Q: What does r²SCAN give for InLaNa2F8 [Pmmm]?
A: The nearest-neighbour In–F distance is 2.17 Å, the nearest-neighbour Na–F distance is 2.33 Å and the nearest-neighbour La–F distance is 2.38 Å.

Q: What does r²SCAN give for BiAl2Sr6 [Immm]?
A: The first-neighbor distance r(Al–Al) is 2.61 Å, the nearest-neighbour Sr–Al distance is 3.28 Å and the nearest-neighbour Sr–Bi distance is 3.53 Å.

Task: estimate the r²SCAN result for CaNpO8Se2 [P-1].
Answer: nearest-neighbour Se–O distance 1.67 Å, nearest-neighbour Np–O distance 1.76 Å and nearest-neighbour Ca–O distance 2.32 Å

Q: What does r²SCAN+U+rVV10 give for Mn2TlRbBr8 [P-3]?
A: The nearest-neighbour Mn–Br distance is 2.43 Å, the nearest-neighbour Tl–Br distance is 2.77 Å and the nearest-neighbour Rb–Br distance is 3.85 Å.

Task: estimate the r²SCAN+rVV10 result for lithium triflate [P21/c].
Answer: nearest-neighbour C–F distance 1.33 Å, nearest-neighbour S–O distance 1.44 Å and nearest-neighbour Li–O distance 1.86 Å

Q: What does r²SCAN+U+rVV10 give for cubic CrAgCs2Cl6?
A: The nearest-neighbour Cr–Cl distance is 2.38 Å, the nearest-neighbour Ag–Cl distance is 2.70 Å and the nearest-neighbour Cs–Cl distance is 3.59 Å.

Task: estimate the r²SCAN result for Rh4CrGe2 [R-3m].
Answer: nearest-neighbour Rh–Ge distance 2.48 Å and nearest-neighbour Cr–Rh distance 2.54 Å

Task: estimate the r²SCAN+U result for Np3U2O10 [P-1].
Answer: nearest-neighbour Np–O distance 2.29 Å and nearest-neighbour U–O distance 2.29 Å

Q: What does r²SCAN give for Sr3Pd2 [R-3]?
A: The first-neighbor distance r(Pd–Pd) is 2.88 Å and the nearest-neighbour Sr–Pd distance is 3.09 Å.

Task: estimate the r²SCAN result for Eu2TlIn3 [P3m1].
Answer: first-neighbor distance r(In–In) 2.97 Å, nearest-neighbour Tl–In distance 2.99 Å, nearest-neighbour Eu–Tl distance 3.29 Å and nearest-neighbour Eu–In distance 3.30 Å

Q: What does r²SCAN+U+rVV10 give for MnIF [P21/c]?
A: The nearest-neighbour Mn–F distance is 2.13 Å and the nearest-neighbour Mn–I distance is 2.90 Å.

Task: estimate the r²SCAN+rVV10 result for C10H4Cl4N2O2 [C2/c].
Answer: nearest-neighbour C–H distance 1.09 Å, nearest-neighbour C–N distance 1.30 Å, nearest-neighbour C–O distance 1.36 Å, first-neighbor distance r(C–C) 1.38 Å and nearest-neighbour C–Cl distance 1.71 Å

Task: estimate the r²SCAN+rVV10 result for VBiPb2O6 [P21/c].
Answer: nearest-neighbour V–O distance 1.69 Å, nearest-neighbour Bi–O distance 2.17 Å and nearest-neighbour Pb–O distance 2.23 Å

Task: estimate the r²SCAN+U+rVV10 result for Mn2TlCs3Cl9 [P-3m1].
Answer: nearest-neighbour Mn–Cl distance 2.48 Å, nearest-neighbour Tl–Cl distance 2.79 Å and nearest-neighbour Cs–Cl distance 3.65 Å

Q: What does r²SCAN give for InZn2Pd2Ti [P-3m1]?
A: The nearest-neighbour Pd–Zn distance is 2.56 Å, the nearest-neighbour Ti–Zn distance is 2.80 Å and the nearest-neighbour Ti–In distance is 2.84 Å.

Task: estimate the r²SCAN result for AgPd14Ni [Amm2].
Answer: nearest-neighbour Ni–Pd distance 2.70 Å, first-neighbor distance r(Pd–Pd) 2.72 Å and nearest-neighbour Pd–Ag distance 2.75 Å

Task: estimate the r²SCAN result for ZnRu3Si2 [P4/mmm].
Answer: nearest-neighbour Ru–Si distance 2.44 Å and nearest-neighbour Ru–Zn distance 2.65 Å

Q: What does r²SCAN give for CuRh3Y2 [R-3m]?
A: The nearest-neighbour Rh–Cu distance is 2.57 Å and the nearest-neighbour Y–Rh distance is 2.96 Å.

Task: estimate the r²SCAN+rVV10 result for Cu3SeI [P1].
Answer: nearest-neighbour Cu–Se distance 2.37 Å, first-neighbor distance r(Cu–Cu) 2.43 Å and nearest-neighbour Cu–I distance 2.56 Å

Q: What does r²SCAN give for Mg3Zn2Ga [P4/mmm]?
A: The nearest-neighbour Mg–Zn distance is 2.82 Å and the nearest-neighbour Mg–Ga distance is 2.90 Å.

Q: What does r²SCAN give for BeCs2O2 [P21/c]?
A: The nearest-neighbour Be–O distance is 1.50 Å and the nearest-neighbour Cs–O distance is 2.89 Å.

Task: estimate the r²SCAN result for Al2Ag4Ca3 [C2/m].
Answer: nearest-neighbour Ag–Al distance 2.63 Å and nearest-neighbour Ca–Ag distance 3.06 Å

Q: What does r²SCAN+rVV10 give for ordered TlOBr0.5Cl0.5 [Pmm2]?
A: The nearest-neighbour Tl–O distance is 2.21 Å, the nearest-neighbour Tl–Cl distance is 2.62 Å and the nearest-neighbour Tl–Br distance is 2.73 Å.

Q: What does r²SCAN give for Sn4La3Sr3 [Amm2]?
A: The first-neighbor distance r(Sn–Sn) is 2.89 Å, the nearest-neighbour Sr–Sn distance is 3.37 Å and the nearest-neighbour La–Sn distance is 3.44 Å.

Q: What does r²SCAN+rVV10 give for C10H12N4O5S2Zn [C2/c]?
A: The nearest-neighbour C–S distance is 1.73 Å and the nearest-neighbour Zn–O distance is 1.98 Å.

Task: estimate the r²SCAN+U result for V3TiLi3O8 [C2/m].
Answer: nearest-neighbour Ti–O distance 1.95 Å, nearest-neighbour V–O distance 2.00 Å and nearest-neighbour Li–O distance 2.14 Å

Task: estimate the r²SCAN result for PtNi3Ca2As4 [P-4m2].
Answer: nearest-neighbour Ni–As distance 2.32 Å, nearest-neighbour Pt–As distance 2.50 Å and nearest-neighbour Ca–As distance 3.14 Å

Task: estimate the r²SCAN+U result for Mn2LaCaO6 [Pmn21].
Answer: nearest-neighbour Mn–O distance 1.94 Å, nearest-neighbour Ca–O distance 2.38 Å and nearest-neighbour La–O distance 2.42 Å

Task: estimate the r²SCAN result for MoSc [Imma].
Answer: first-neighbor distance r(Mo–Mo) 2.44 Å and nearest-neighbour Sc–Mo distance 2.97 Å

Task: estimate the r²SCAN result for In2Ag5 [C2/c].
Answer: nearest-neighbour Ag–In distance 2.85 Å and first-neighbor distance r(Ag–Ag) 2.87 Å

Q: What does r²SCAN give for Pd2Sr3O6 [C2/c]?
A: The nearest-neighbour Pd–O distance is 2.01 Å and the nearest-neighbour Sr–O distance is 2.45 Å.

Task: estimate the r²SCAN result for Y8S7 [Fm-3m].
Answer: nearest-neighbour Y–S distance 2.72 Å